## rhombohedral antimony telluride (R-3m)
r2SCAN+rVV10 results
highest directional κ_L at room temperature (r2SCAN+vdW): 2.1 W/(m K)

## Ge4SeS3 (P-1)
r2SCAN+D4 results
highest directional κ_L at room temperature (r2SCAN+vdW): 7.5 W/(m K)

## 1T-VCl2 (P-3m1), temperature: 300
r2SCAN+rVV10 results
remark: without scattering by spins
highest directional κ_L at room temperature (r2SCAN+vdW): 16.8 W/(m K)
isotropic average of the lattice thermal conductivity tensor at room temperature without isotopic disorder (phonon Boltzmann equation, r2SCAN meta-GGA): 12.00 W/(m K)
κ_ph,a (300 K, r2SCAN BTE): 16.75 W/(m K)
lattice thermal cond. κ_latt ∥ b (T = 300 K, r2SCAN, Boltzmann eq.): 16.75 W/(m K)
r2SCAN BTE lattice thermal conductivity along c at room temperature: 1.75 W/(m K)

## trigonal Mg2Ga2Se4S (P-3m1)
r2SCAN+rVV10 results
highest directional κ_L at room temperature (r2SCAN+vdW): 6.4 W/(m K)

## alpha-gallium germanium telluride
r2SCAN+D4 results
highest directional κ_L at room temperature (r2SCAN+vdW): 20.6 W/(m K)